DFT results

- CH adsorbed on Si-terminated tetragonal MoSi2(112) precovered with 16.9 Si per nm², 1.24 nm² cell: rev-vdW-DF2 (remark: this method missed its lab check on clean surfaces; the surface itself rearranges; the layer rearranges into a lower form than its reference; the layer has a lower arrangement that the search missed) formation energy (against CH4(g) and H2(g)) 0.91 eV, change in adsorption energy from the clean surface (positive if weaker) 0.11 eV
- a-In–Ga–Zn–O with cation ratio In:Ga:Zn = 2:1:3, O atom (bonded to 3 In and 1 Zn at 2.00 to 2.46 Å), quenched, defect-free, sample ID 1: HSE06 on r2SCAN geometries (remark: such values missed their lab check; a learned potential made the glass) quadrupole coupling C_Q of ¹⁷O 4.43 MHz
- wz-AlN with a cation-site La concentration of 25%, relaxed lattice parameters and positions (zero stress), one Al36La12N48 SQS, no configurational averaging: DFT-r2SCAN (remark: the same calculation in r2SCAN+rVV10 missed its lab check) optical permittivity perpendicular to c 5.55, optical permittivity along c 5.59
- tetragonal (P42/nmc) phase of Hf0.75Zr0.25O2 doped with La on 6.25% of cation sites, with 1.56% of the O sites vacant for charge compensation, relaxed lattice parameters and positions (zero stress), one Hf23Zr7La2O63 SQS, no configurational averaging: r2SCAN+rVV10 (remark: the tetragonal cell is distorted, and is tetragonal only on average; the atoms moved further after the cell was relaxed, which leaves some stress) density 9.245 g/cm³
- strained H/GaN(0001) (ε∥ = −1.5%, H-covered away from the active site), reaction NH2* + H* → NH3(g) (recombinative desorption) at two neighbouring top atoms (Ga-NH2 and Ga-H), 75% H coverage of the top-layer atoms, lateral cell area 1.02 nm²: transition-state theory on rev-vdW-DF2//r2SCAN+rVV10 (remark: r2SCAN+rVV10 missed its lab check on barriers; the products lie above the transition state; the surface rearranged as it relaxed) log10 of the rate constant of crossing the barrier in s⁻¹ (700 °C) 6.2, log10 of the rate constant of crossing the barrier in s⁻¹ (900 °C) 7.5, log10 of the rate constant of crossing the barrier in s⁻¹ (1100 °C) 8.5
- amorphous ternary oxide containing gallium and zinc in a mole ratio of 2 to 1, H atom (of a hydroxyl; nearest O at 0.974 and 2.04 Å; its O has Ga at 1.98 Å (which has 4 O), Zn at 2.04 Å (4 O), Zn at 2.05 Å (4 O)) at an O vacancy holding two H (charge +2; as one H on metal and a hydroxyl; the missing O was bonded to 3 Ga; nearest metals Ga at 1.6 Å, Ga at 2.0 Å, Ga at 2.3 Å, Zn at 3.1 Å and Ga at 3.2 Å): DFT-r2SCAN (remark: such values missed their lab check, which had only other elements; a learned potential made the glass) quadrupole coupling C_Q of ²H 0.270 MHz, field-gradient asymmetry η 0.03
- niobium indium carbide MAX phase (#194), r2SCAN-relaxed structure: r2SCAN + Boltzmann transport with a constant mean free path (remark: this method missed its lab check) apparent carrier density from the size of the mean Hall coefficient at 295 K 6.82 ×10²² cm⁻³, Hall mobility at 295 K per nm of mean free path 0.621 cm²/(V s)
- free-standing (011) slab of monoclinic (P21/c) ZrO2 with 8 cation layers, F substituted for O at 2 F per O, 3 O replaced per 38 Å² on each face: r2SCAN+rVV10 (remark: not checked against measurements) mean bond length in cation layer 1 (counted from the surface, mean of both faces) 2.077 Å, mean bond length in cation layer 2 (counted from the surface, mean of both faces) 2.135 Å, mean bond length in cation layer 3 (counted from the surface, mean of both faces) 2.154 Å, mean bond length in cation layer 4 (counted from the surface, mean of both faces) 2.129 Å
- AlH3(N(CH3)3)* → AlH3* + N(CH3)3* on the Co(0001) surface: harmonic transition-state theory on rev-vdW-DF2 (remark: this method missed its lab check on barriers; it probably has a faster way to split; no saddle, and the path may rise further) log10 of the forward rate constant in s⁻¹ (200 °C) -2.1, log10 of the forward rate constant in s⁻¹ (300 °C) 0.7, log10 of the forward rate constant in s⁻¹ (400 °C) 2.6, log10 of the backward rate constant in s⁻¹ (300 °C, per site at unit coverages) 7.7, log10 of the reaction probability per collision from the gas (300 °C) 0.0
- C (Fd-3m), B on C's site next to interstitial H, in its lowest form at each charge: DFT-r2SCAN (remark: the pair may not be bound; one charge would lose its carrier to a band) transition level above valence band (-1/-2) 4.45 eV, pressure coefficient of the transition level's height above the valence band (-1/-2) 4 meV/GPa, pressure coefficient of the transition level's depth below the conduction band (-1/-2) 1 meV/GPa
- m-hafnia, hydrogen at an interstitial site (H_i), charge 0, spin 1/2, about C1 symmetry, nucleus: O with 3 Hf at 2.05 to 2.14 Å and 1 H at 2.18 Å, 2.18 Å from the atom with the most spin: DFT-HSE06 (remark: this charge is never the stable one) principal ¹⁷O hyperfine value (smallest in size) -12.3 MHz, principal ¹⁷O hyperfine value (middle in size) -12.5 MHz, principal ¹⁷O hyperfine value (largest in size) -26.8 MHz, core-polarization part of the isotropic ¹⁷O hyperfine coupling 3.50 MHz
- amorphous In-Zn oxide (In:Zn = 1:3), Zn atom (bonded to 4 O at 1.90 to 2.06 Å), defect-free, quenched sample 1: DFT-r2SCAN (remark: such values missed their lab check; a learned potential made the glass) quadrupole coupling C_Q of ⁶⁷Zn 26.4 MHz, field-gradient asymmetry η 0.47
- H3PO4-aided reaction of Si(NH2)3-NHSiH3 (SiN cluster model) with liquid water to break the Si-N bond, extra explicit waters: 3, etchant: 1 M, mechanism: associative: PBE0-D3(BJ)/SMD//B3LYP-D4 (remark: this method missed its lab check; in ωB97M-V/SMD it lies below a neighboring minimum, so is no barrier from that side) Gibbs energy of the second transition state relative to the separated reactants (H transfer, 25 °C) -10.0 kJ/mol, Gibbs energy of the third transition state relative to the separated reactants (3 H transfers, 25 °C) -17.9 kJ/mol, Gibbs energy of the fourth transition state relative to the separated reactants (H transfer, 25 °C) -53.9 kJ/mol
- tetragonal (P42/nmc) Hf0.5Zr0.5O2 with Gd on 6.25% of the cation sites and compensating vacancies on 1.56% of the O sites, clamped to the polar phase's (001) plane at +1% biaxial strain, in its own lowest orientation, one quasi-random Hf15Zr15Gd2O63 cell: r2SCAN+rVV10 (remark: the tetragonal cell is distorted, and is tetragonal only on average) density 8.076 g/cm³, effective polar phonon frequency 244 cm-1
- 1L-MoS2 on polar 1L-CuInP2S6, 2×2 stacked on 1×1, lattice mismatch accommodated by straining the polar layer, polarized away from MoS2 with its Cu on the far side: r2SCAN+rVV10 (remark: not checked against measurements) interlayer binding energy 15.45 meV/Å², interlayer spacing between the facing atomic planes 3.320 Å, electrostatic potential step (vacuum above minus below) -0.529 V, electron transfer from the polar layer to MoS2 0.83 ×10¹² cm⁻²
- chain-C6 adsorbed on Ni/Si-terminated NiSi(111), chain-C6: a chain of bare carbon atoms: r2SCAN+rVV10//rev-vdW-DF2 (remark: the same calculation in rev-vdW-DF2 missed its lab check; the surface itself rearranges) formation energy (against CH4(g) and H2(g)) 12.02 eV
- gas-phase dissociative electron attachment e⁻ + ScH(OMe)2 → ScH(OMe) + OCH3⁻: PBE0-D3(BJ)//ωB97X-D3(BJ) (remark: not checked against measurements) thermochemical threshold energy at 0 K 3.46 eV
- gas-phase dissociation SiH3Ph → SiH3 + Ph: B2GP-PLYP-D3(BJ)//ωB97X-D3(BJ) (remark: not checked against measurements) bond dissociation energy at 0 K 4.17 eV
- amorphous In-Ga-Zn oxide (In:Ga:Zn = 5:1:3), Zn atom (bonded to 4 O at 1.92 to 2.00 Å), defect-free, quenched sample 2: r2SCAN with semicore states (remark: such values missed their lab check; a learned potential made the glass; the sign means little, as η is near 1) quadrupole coupling C_Q of ⁶⁷Zn 20.5 MHz
- a-In–Ga–Zn–O with cation ratio In:Ga:Zn = 4:1:1, O atom (bonded to 2 In and 2 Ga; 2.92 Å from the defect) at an O vacancy holding one H (charge -1; as H on metal; the missing O was bonded to 2 In and 2 Ga; nearest metals Ga at 1.8 Å, Ga at 2.2 Å, In at 2.3 Å, In at 2.3 Å and Ga at 3.4 Å): DFT-r2SCAN (remark: such values missed their lab check; a learned potential made the glass; the structure isn't a minimum in HSE06; it may ionize in a larger cell; metals trap two of the electrons, and in HSE06 such forms are almost never as stable as charge +1) quadrupole coupling C_Q of ¹⁷O 4.24 MHz, field-gradient asymmetry η 0.45
- bare molybdenum(110), tetrakis(dimethylamido)molybdenum adsorbed on a full inhibitor layer of bis(dimethylamino)dimethylsilane (bound by SiMe2(NMe2)2 → SiC6H17N2* + ½ H2; 2.0 per nm²), 1.54 nm² surface unit cell: transition-state theory on optB88-vdW//r2SCAN+rVV10 (remark: not checked against measurements; its electronic state is in doubt; with estimated vibrations) log10 of the rate constant of molecular desorption in s⁻¹ (150 °C) 11.4, log10 of the rate constant of molecular desorption in s⁻¹ (250 °C) 12.8
- amorphous InGaZnO4 with a surface OH density of 6.9 nm⁻², Cl atom (bonded to Hf; accepting an H bond from O; Cl-Hf 2.54 Å; one of 3 alike) of intact adsorbed HfCl4, areal coverage of 0.86 per square nanometer: PBEsol ΔSCF on r2SCAN+rVV10 geometries (remark: its lab check passed, but had no case like this; one small patch, and a learned potential made the glass; the surface is metastable, as it has a lower form; a bond of the surface opens) core-level Cl 2p3/2 binding energy (from the vacuum level of the adsorbate-free surface, calibrated to one measured line) 202.74 eV
- gas-phase reaction Bi(nPr)Cl2 → BiCl2 + nPr: a collision-limit estimate on CCSD(T)//PBE0-D3(BJ) (remark: not checked against measurements) log10 of an upper bound on the high-pressure rate constant in s⁻¹ (200 °C) -3.4, log10 of an upper bound on the high-pressure rate constant in s⁻¹ (300 °C) 0.6, log10 of an upper bound on the high-pressure rate constant in s⁻¹ (400 °C) 3.4
- amorphous ternary oxide containing indium and zinc in a mole ratio of 5 to 1, O atom (bonded to 3 In; 2.45 Å from the defect) at an O vacancy (charge 0; the missing O was bonded to 4 In; nearest metals In at 1.8 Å, In at 2.0 Å, In at 2.8 Å, In at 2.8 Å and In at 3.7 Å): LAK on r2SCAN geometries (remark: such values missed their lab check; a learned potential made the glass; the structure isn't a minimum in HSE06; it may ionize in a larger cell; includes a lasting rearrangement of the glass) quadrupole coupling C_Q of ¹⁷O 3.82 MHz